Ca3SiH2 [#63] by r2SCAN+rVV10 -> net spin moment 0.0 μB/atom